Simulation summary

Task: estimate the the bands' velocities (r2SCAN, with PBEsol's spin-orbit correction) result for hexagonal Hf3GaC2 (hafnium gallium carbide) (space group P63/mmc).
Answer: plasma energy in r2SCAN 3.81 eV

Task: estimate the the bands' velocities (r2SCAN, with PBEsol's spin-orbit correction) result for Ti5GaSb3 (space group P63/mcm).
Answer: plasma energy in r2SCAN 1.84 eV

Q: What does r²SCAN give for tetragonal Zr-Pd-Ga compound Zr4PdGa (space group I422)?
A: The plasma energy in r2SCAN is 2.71 eV, the resistivity at 300 K of a square wire 8 nm wide in r2SCAN is 58.5 μΩ cm, the phonon-limited resistivity at 77 K by Ziman's formula in r2SCAN is 18.98 μΩ cm, the Drude lifetime of the electrons at 300 K in r2SCAN is 6.4 fs, the rise of the phonon-limited resistivity with temperature at 300 K is 0.352 % per K and the ratio of the highest to the lowest resistivity by direction in r2SCAN is 3.83.

Task: estimate the r²SCAN result for hexagonal Hf2TaInC2 (hafnium tantalum indium carbide) (space group P63/mmc).
Answer: plasma energy in r2SCAN 3.75 eV, resistivity at 300 K of a square wire 8 nm wide in r2SCAN 35.0 μΩ cm, phonon-limited resistivity at 77 K by Ziman's formula 2.57 μΩ cm, Drude lifetime of the electrons at 300 K in r2SCAN 19.8 fs, rise of the phonon-limited resistivity with temperature at 300 K in r2SCAN 0.395 % per K and ratio of the highest to the lowest resistivity by direction in r2SCAN 1.79

Task: estimate the r²SCAN result for monoclinic Co-Pd-Bi compound CoPd3Bi8 (space group P2/m).
Answer: plasma energy in r2SCAN 4.21 eV, resistivity at 300 K of a square wire 8 nm wide in r2SCAN 35.1 μΩ cm, phonon-limited resistivity at 77 K by Ziman's formula in r2SCAN 5.64 μΩ cm, Drude lifetime of the electrons at 300 K in r2SCAN 10.4 fs, rise of the phonon-limited resistivity with temperature at 300 K in r2SCAN 0.344 % per K and ratio of the highest to the lowest resistivity by direction in r2SCAN 2.03

Task: estimate the r²SCAN result for HoPtSn (space group P-62m).
Answer: plasma energy in r2SCAN 3.00 eV, resistivity at 300 K of a square wire 8 nm wide in r2SCAN 29.3 μΩ cm, phonon-limited resistivity at 77 K by Ziman's formula in r2SCAN 6.41 μΩ cm, Drude lifetime of the electrons at 300 K in r2SCAN 17.7 fs, rise of the phonon-limited resistivity with temperature at 300 K 0.344 % per K and ratio of the highest to the lowest resistivity by direction in r2SCAN 2.37

Q: What does the bands' velocities (r2SCAN, with PBEsol's spin-orbit correction) give for HfNb2C2 (space group R-3m) (spin-orbit: if heavy)?
A: The plasma energy in r2SCAN is 3.61 eV.

Q: What does r²SCAN give for tetragonal ZrTa2N (zirconium tantalum nitride) (space group P4/nmm)?
A: The plasma energy in r2SCAN is 4.63 eV, the resistivity at 300 K of a square wire 8 nm wide in r2SCAN is 41.9 μΩ cm, the phonon-limited resistivity at 77 K by Ziman's formula in r2SCAN is 5.30 μΩ cm, the Drude lifetime of the electrons at 300 K in r2SCAN is 6.9 fs, the rise of the phonon-limited resistivity with temperature at 300 K in r2SCAN is 0.373 % per K and the ratio of the highest to the lowest resistivity by direction in r2SCAN is 1.48.

Task: estimate the the bands' velocities (r2SCAN, with PBEsol's spin-orbit correction) result for orthorhombic Zr-Sn compound ZrSn2 (space group Fddd).
Answer: plasma energy in r2SCAN 4.62 eV

Task: estimate the r²SCAN result for tetragonal LaIrAs (lanthanum iridium arsenide) (space group I41md).
Answer: plasma energy in r2SCAN 3.06 eV, resistivity at 300 K of a square wire 8 nm wide in r2SCAN 120.1 μΩ cm, phonon-limited resistivity at 77 K by Ziman's formula in r2SCAN 23.43 μΩ cm, Drude lifetime of the electrons at 300 K 4.71 fs, rise of the phonon-limited resistivity with temperature at 300 K in r2SCAN 0.344 % per K and ratio of the highest to the lowest resistivity by direction in r2SCAN 1.12

Q: What does r²SCAN give for hexagonal Ru7B3 (ruthenium boride) (space group P63mc)?
A: The plasma energy in r2SCAN is 2.72 eV, the resistivity at 300 K of a square wire 8 nm wide in r2SCAN is 119.4 μΩ cm, the phonon-limited resistivity at 77 K by Ziman's formula in r2SCAN is 19.06 μΩ cm, the Drude lifetime of the electrons at 300 K in r2SCAN is 4.9 fs, the rise of the phonon-limited resistivity with temperature at 300 K in r2SCAN is 0.376 % per K and the ratio of the highest to the lowest resistivity by direction is 1.45.

Task: estimate the the bands' velocities (r2SCAN, with PBEsol's spin-orbit correction) result for orthorhombic NbW2B4 (niobium tungsten boride) (space group Immm).
Answer: plasma energy in r2SCAN 6.04 eV